Within collision-limit rate theory on ωB97M-V//ωB97X-D3(BJ), the ligand-exchange pathway from ZrF4 + Zn(C2H5)2 to Zr(C2H5)F3 + Zn(C2H5)F in the gas phase (remark: not checked against measurements; no saddle was found, and the real rate may be far lower) is found to have a log10 of an upper limit on the reaction probability per collision at 100 °C in the high-pressure limit of -13.2, a log10 of an upper limit on the reaction probability per collision at 200 °C in the high-pressure limit of -10.2, a log10 of an upper limit on the reaction probability per collision at 300 °C in the high-pressure limit of -8.3 and a log10 of an upper limit on the reaction probability per collision at 400 °C in the high-pressure limit of -6.9.
Within collision-limit rate theory on ωB97M-V//ωB97X-D3(BJ), the gas-phase protolysis CuI + N2H4 → Cu(NH2NH) + HI (remark: this method missed its lab check on rates; no saddle was found, and the real rate may be far lower; the pair may be trapped as a complex) is found to have a log10 of an upper limit on the reaction probability per collision at 100 °C in the high-pressure limit of -26.4, a log10 of an upper limit on the reaction probability per collision at 200 °C in the high-pressure limit of -20.7, a log10 of an upper limit on the reaction probability per collision at 300 °C in the high-pressure limit of -17.1 and a log10 of an upper limit on the reaction probability per collision at 400 °C in the high-pressure limit of -14.5.
Within ωB97M-V//ωB97X-D3(BJ), the gas-phase reaction Al(CH3CH(CH3)O)(CH3)2 + Si(OH)(OSiH3)3 → Al(OSi(OSiH3)3)(CH3)2 + CH3CH(CH3)OH (second reactant: a molecular model of a lone silanol; surface modeled: silica) (remark: not checked against measurements; no saddle was found, and the real rate may be far lower; the pair has a much lower bound form, so the molecule may stay on the site instead) is found to have a log10 of an upper limit on the reaction probability per collision at 400 °C in the high-pressure limit of -0.1.
Within collision-limit rate theory on ωB97M-V//ωB97X-D3(BJ), the formation of CpNiH and BH2CH2CHCH2 from CpNi(allyl) and BH3 by gas-phase ligand exchange (remark: not checked against measurements; no saddle was found, and the real rate may be far lower; needs a change of spin, so may be far slower) is found to have a log10 of an upper bound on the reaction probability per collision (100 °C, triplet path, high-pressure limit) of -7.2, a log10 of an upper bound on the reaction probability per collision (200 °C, triplet path, high-pressure limit) of -5.0, a log10 of an upper bound on the reaction probability per collision (300 °C, triplet path, high-pressure limit) of -3.6 and a log10 of an upper bound on the reaction probability per collision (400 °C, triplet path, high-pressure limit) of -2.7.
Within collision-limit rate theory on ωB97M-V//ωB97X-D3(BJ), the gas-phase ligand exchange SiH3N(CH3)2 + AlI3 → SiH3I + Al(N(CH3)2)I2 (remark: not checked against measurements; no saddle was found, and the real rate may be far lower; the pair may be trapped as a complex) is found to have a log10 of an upper limit on the reaction probability per collision at 100 °C in the high-pressure limit of -2.3, a log10 of an upper limit on the reaction probability per collision at 200 °C in the high-pressure limit of -2.0, a log10 of an upper limit on the reaction probability per collision at 300 °C in the high-pressure limit of -1.7 and a log10 of an upper limit on the reaction probability per collision at 400 °C in the high-pressure limit of -1.5.
Within ωB97M-V//ωB97X-D3(BJ), the ligand-exchange pathway from Al(CH3)2Cl + Al(C2H5)3 to Al(C2H5)(CH3)Cl + Al(C2H5)2(CH3) in the gas phase (remark: not checked against measurements; no saddle was found, and the real rate may be far lower) is found to have a log10 of an upper limit on the reaction probability per collision at 100 °C in the high-pressure limit of -0.1, a log10 of an upper limit on the reaction probability per collision at 200 °C in the high-pressure limit of -0.1, a log10 of an upper limit on the reaction probability per collision at 300 °C in the high-pressure limit of -0.1 and a log10 of an upper limit on the reaction probability per collision at 400 °C in the high-pressure limit of -0.1.
Within collision-limit rate theory on ωB97M-V//ωB97X-D3(BJ), the gas-phase oxidative addition CoCp(CO) + SiH4 → CoH(SiH3)Cp(CO) (remark: this method missed its lab check on rates; no saddle was found, and the real rate may be far lower; needs a change of spin, so may be far slower; may be far slower at low pressure) is found to have a log10 of an upper bound on the reaction probability per collision (300 °C, singlet path, high-pressure limit) of -0.1 and a log10 of an upper bound on the reaction probability per collision (400 °C, singlet path, high-pressure limit) of -0.4.
the ligand-exchange pathway from Ti(CH3)Cl3 + BH3 to TiH(CH3)Cl2 + BH2Cl in the gas phase was studied in collision-limit rate theory on ωB97M-V//ωB97X-D3(BJ) (remark: not checked against measurements; no saddle was found, and the real rate may be far lower; the pair may be trapped as a complex), where its log10 of an upper limit on the reaction probability per collision at 100 °C in the high-pressure limit equals -10.3, its log10 of an upper limit on the reaction probability per collision at 200 °C in the high-pressure limit equals -7.9, its log10 of an upper limit on the reaction probability per collision at 300 °C in the high-pressure limit equals -6.3 and its log10 of an upper limit on the reaction probability per collision at 400 °C in the high-pressure limit equals -5.1.
the gas-phase ligand exchange Ti(N(CH3)2)4 + AlH(CH3)2 → TiH(N(CH3)2)3 + Al(N(CH3)2)(CH3)2 was studied in collision-limit rate theory on ωB97M-V//ωB97X-D3(BJ) (remark: not checked against measurements; no saddle was found, and the real rate may be far lower), where its log10 of an upper limit on the reaction probability per collision at 100 °C in the high-pressure limit equals -0.2, its log10 of an upper limit on the reaction probability per collision at 200 °C in the high-pressure limit equals -0.2, its log10 of an upper limit on the reaction probability per collision at 300 °C in the high-pressure limit equals -0.2 and its log10 of an upper limit on the reaction probability per collision at 400 °C in the high-pressure limit equals -0.2.
the ligand-exchange pathway from HfF4 + AlI3 to HfF3I + AlFI2 in the gas phase was studied in collision-limit rate theory on ωB97M-V//ωB97X-D3(BJ) (remark: not checked against measurements; no saddle was found, and the real rate may be far lower; the pair may be trapped as a complex), where its log10 of an upper limit on the reaction probability per collision at 100 °C in the high-pressure limit equals -0.1, its log10 of an upper limit on the reaction probability per collision at 200 °C in the high-pressure limit equals -0.1, its log10 of an upper limit on the reaction probability per collision at 300 °C in the high-pressure limit equals -0.1 and its log10 of an upper limit on the reaction probability per collision at 400 °C in the high-pressure limit equals -0.1.
the ligand-exchange pathway from TaF5 + Zn(C2H5)2 to Ta(C2H5)F4 + Zn(C2H5)F in the gas phase was studied in collision-limit rate theory on ωB97M-V//ωB97X-D3(BJ) (remark: not checked against measurements; no saddle was found, and the real rate may be far lower), where its log10 of an upper limit on the reaction probability per collision at 100 °C in the high-pressure limit equals -5.6, its log10 of an upper limit on the reaction probability per collision at 200 °C in the high-pressure limit equals -4.3, its log10 of an upper limit on the reaction probability per collision at 300 °C in the high-pressure limit equals -3.4 and its log10 of an upper limit on the reaction probability per collision at 400 °C in the high-pressure limit equals -2.8.
the gas-phase protolysis Ni(tmeda)Cl2 + CH3OH → Ni(tmeda)(CH3O)Cl + HCl (tmeda: tetramethylethylenediamine) was studied in collision-limit rate theory on ωB97M-V//ωB97X-D3(BJ) (remark: this method missed its lab check on rates; no saddle was found, and the real rate may be far lower), where its log10 of an upper limit on the reaction probability per collision at 100 °C in the high-pressure limit equals -15.0, its log10 of an upper limit on the reaction probability per collision at 200 °C in the high-pressure limit equals -12.0, its log10 of an upper limit on the reaction probability per collision at 300 °C in the high-pressure limit equals -10.0 and its log10 of an upper limit on the reaction probability per collision at 400 °C in the high-pressure limit equals -8.7.
Within collision-limit rate theory on ωB97M-V//ωB97X-D3(BJ), the protonolysis reaction CoCl2(g) + N2H4(g) → Co(NH2NH)Cl(g) + HCl(g) (remark: this method missed its lab check on rates; no saddle was found, and the real rate may be far lower; the pair may be trapped as a complex) is found to have a log10 of an upper limit on the reaction probability per collision at 100 °C in the high-pressure limit of -9.0, a log10 of an upper limit on the reaction probability per collision at 200 °C in the high-pressure limit of -7.0, a log10 of an upper limit on the reaction probability per collision at 300 °C in the high-pressure limit of -5.6 and a log10 of an upper limit on the reaction probability per collision at 400 °C in the high-pressure limit of -4.7.
the ligand-exchange pathway from TaBr5 + BH3 to TaHBr4 + BH2Br in the gas phase was studied in collision-limit rate theory on ωB97M-V//ωB97X-D3(BJ) (remark: not checked against measurements; no saddle was found, and the real rate may be far lower), where its log10 of an upper limit on the reaction probability per collision at 100 °C in the high-pressure limit equals -1.5, its log10 of an upper limit on the reaction probability per collision at 200 °C in the high-pressure limit equals -1.0, its log10 of an upper limit on the reaction probability per collision at 300 °C in the high-pressure limit equals -0.7 and its log10 of an upper limit on the reaction probability per collision at 400 °C in the high-pressure limit equals -0.5.
the ligand-exchange pathway from ScBr3 + AlH(CH3)2 to ScHBr2 + Al(CH3)2Br in the gas phase was studied in collision-limit rate theory on ωB97M-V//ωB97X-D3(BJ) (remark: not checked against measurements; no saddle was found, and the real rate may be far lower; the pair may be trapped as a complex), where its log10 of an upper limit on the reaction probability per collision at 100 °C in the high-pressure limit equals -5.4, its log10 of an upper limit on the reaction probability per collision at 200 °C in the high-pressure limit equals -4.0, its log10 of an upper limit on the reaction probability per collision at 300 °C in the high-pressure limit equals -3.1 and its log10 of an upper limit on the reaction probability per collision at 400 °C in the high-pressure limit equals -2.5.
the gas-phase ligand exchange TiI4 + BH3 → TiHI3 + BH2I was studied in collision-limit rate theory on ωB97M-V//ωB97X-D3(BJ) (remark: not checked against measurements; no saddle was found, and the real rate may be far lower), where its log10 of an upper limit on the reaction probability per collision at 100 °C in the high-pressure limit equals -9.9, its log10 of an upper limit on the reaction probability per collision at 200 °C in the high-pressure limit equals -7.4, its log10 of an upper limit on the reaction probability per collision at 300 °C in the high-pressure limit equals -5.7 and its log10 of an upper limit on the reaction probability per collision at 400 °C in the high-pressure limit equals -4.5.
Within collision-limit rate theory on ωB97M-V//ωB97X-D3(BJ), the ligand-exchange pathway from HfI4 + AlH(CH3)2 to HfHI3 + Al(CH3)2I in the gas phase (remark: not checked against measurements; no saddle was found, and the real rate may be far lower) is found to have a log10 of an upper limit on the reaction probability per collision at 100 °C in the high-pressure limit of -2.3, a log10 of an upper limit on the reaction probability per collision at 200 °C in the high-pressure limit of -1.6, a log10 of an upper limit on the reaction probability per collision at 300 °C in the high-pressure limit of -1.1 and a log10 of an upper limit on the reaction probability per collision at 400 °C in the high-pressure limit of -0.7.
the gas-phase reaction HfCl4 + SiH(OSiH3)3 → Hf(Si(OSiH3)3)Cl3 + HCl (second reactant: a molecular model of a hydride; surface modeled: silica) was studied in collision-limit rate theory on ωB97M-V//ωB97X-D3(BJ) (remark: not checked against measurements; no saddle was found, and the real rate may be far lower; the new group bends back onto the metal, which a surface may not allow; one step's saddle wasn't found in DFT), where its log10 of an upper limit on the reaction probability per collision at 100 °C in the high-pressure limit equals -31.2, its log10 of an upper limit on the reaction probability per collision at 200 °C in the high-pressure limit equals -24.8, its log10 of an upper limit on the reaction probability per collision at 300 °C in the high-pressure limit equals -20.6 and its log10 of an upper limit on the reaction probability per collision at 400 °C in the high-pressure limit equals -17.7.
Within collision-limit rate theory on ωB97M-V//ωB97X-D3(BJ), the ligand-exchange pathway from IrH(CO)4 + AlCl3 to IrCl(CO)4 + AlHCl2 in the gas phase (remark: not checked against measurements; no saddle was found, and the real rate may be far lower; one step's saddle wasn't found in DFT) is found to have a log10 of an upper limit on the reaction probability per collision at 100 °C in the high-pressure limit of -20.4, a log10 of an upper limit on the reaction probability per collision at 200 °C in the high-pressure limit of -16.0, a log10 of an upper limit on the reaction probability per collision at 300 °C in the high-pressure limit of -13.1 and a log10 of an upper limit on the reaction probability per collision at 400 °C in the high-pressure limit of -11.1.
Within collision-limit rate theory on ωB97M-V//ωB97X-D3(BJ), gas-phase SiH4 activation by RhH(CO)3 through oxidative addition to yield RhH2(SiH3)(CO)3 (remark: this method missed its lab check on rates; no saddle was found, and the real rate may be far lower; may be far slower at low pressure) is found to have a log10 of an upper limit on the reaction probability per collision at 400 °C in the high-pressure limit of -0.2.
Within collision-limit rate theory on ωB97M-V//ωB97X-D3(BJ), the gas-phase protolysis CuCl + CH3OH → Cu(CH3O) + HCl (remark: this method missed its lab check on rates; no saddle was found, and the real rate may be far lower; the pair may be trapped as a complex) is found to have a log10 of an upper limit on the reaction probability per collision at 100 °C in the high-pressure limit of -18.5, a log10 of an upper limit on the reaction probability per collision at 200 °C in the high-pressure limit of -14.6, a log10 of an upper limit on the reaction probability per collision at 300 °C in the high-pressure limit of -12.1 and a log10 of an upper limit on the reaction probability per collision at 400 °C in the high-pressure limit of -10.3.
the gas-phase ligand exchange Al(CH3)2Cl + SiH3N(CH3)2 → Al(N(CH3)2)(CH3)2 + SiH3Cl was studied in collision-limit rate theory on ωB97M-V//ωB97X-D3(BJ) (remark: not checked against measurements; no saddle was found, and the real rate may be far lower), where its log10 of an upper limit on the reaction probability per collision at 100 °C in the high-pressure limit equals -6.1, its log10 of an upper limit on the reaction probability per collision at 200 °C in the high-pressure limit equals -5.1, its log10 of an upper limit on the reaction probability per collision at 300 °C in the high-pressure limit equals -4.4 and its log10 of an upper limit on the reaction probability per collision at 400 °C in the high-pressure limit equals -4.0.
Within collision-limit rate theory on ωB97M-V//ωB97X-D3(BJ), the gas-phase ligand exchange AlCl3 + BH3 → AlHCl2 + BH2Cl (remark: not checked against measurements; no saddle was found, and the real rate may be far lower) is found to have a log10 of an upper limit on the reaction probability per collision at 100 °C in the high-pressure limit of -5.4, a log10 of an upper limit on the reaction probability per collision at 200 °C in the high-pressure limit of -4.1, a log10 of an upper limit on the reaction probability per collision at 300 °C in the high-pressure limit of -3.2 and a log10 of an upper limit on the reaction probability per collision at 400 °C in the high-pressure limit of -2.6.
the ligand-exchange pathway from CuI + BH3 to CuH + BH2I in the gas phase was studied in collision-limit rate theory on ωB97M-V//ωB97X-D3(BJ) (remark: not checked against measurements; no saddle was found, and the real rate may be far lower; one step's saddle wasn't found in DFT), where its log10 of an upper limit on the reaction probability per collision at 100 °C in the high-pressure limit equals -12.7, its log10 of an upper limit on the reaction probability per collision at 200 °C in the high-pressure limit equals -10.0, its log10 of an upper limit on the reaction probability per collision at 300 °C in the high-pressure limit equals -8.2 and its log10 of an upper limit on the reaction probability per collision at 400 °C in the high-pressure limit equals -7.0.